Simulation summary

Formula & Space group & Case & Method & Remark & Work function φ [eV] \\
\hline
Al2Au2Zr & #129 & (100) face, 8.1 Å slab & DFT-HSE06 & - & 4.53 \\
AlMo & - & (100)-cut slab, about 8 Å thick, with platinum in place of the outermost aluminum & DFT-HSE06 & - & 4.11 \\
CaLaSe2 & #141 & (001) face, 11.9 Å slab & DFT-PBEsol & doubtful & 2.42 \\
AuPdZr4 & #123 & (110) face, 9.3 Å slab & r2SCAN+D3(BJ)-ATM & - & 3.70 \\
AuGe2LaPd & #129 & (100) face, 8.8 Å slab & BLYP & - & 3.71 \\
InSc2Se & #166 & (11-20) face, 5.4 Å slab & DFT-r2SCAN & - & 3.29 \\
Ni2Sc2Si & #15 & (010) face, 7.5 Å slab & vdW-DF3-opt2 & - & 3.90 \\
IrNi2Sb6 & #162 & (10-11) face, 11.3 Å slab & HISS & - & 4.90 \\
Al3Mn4 & - & (001)-cut slab, roughly 10 Å in thickness, corresponding to a {100} face of the cubic parent & DFT (LDA) & - & 3.85 \\
Ge6HfNi6 & #191 & (10-11) face, 7.6 Å slab & DFT-HSE06 & - & 4.70 \\
Hf3NbN4 & R-3m & (11-20) surface, 7.9 Å film & optPBE-vdW & - & 3.97 \\
Au5LaY4 & - & (110)-cut slab, thickness ≈ 10 Å & DFT-r2SCAN & - & 3.23 \\
CrW & - & (001)-cut slab, around 13 Å thick, {110} surface in the parent cubic setting, substitutional Ti on the outermost Cr sites & DFT-HSE06 & - & 5.11 \\
Ba2BiCaO6 & #148 & (11-20) face, 6.1 Å slab & DFT-PBEsol & - & 5.58 \\
AgCuNiSn & P21/m & (010) surface, 6.5 Å film & DFT (LDA) & - & 4.73 \\
rutile CrO2 & #136 & (100) face, 6.6 Å slab & vdW-DF-cx & - & 6.02 \\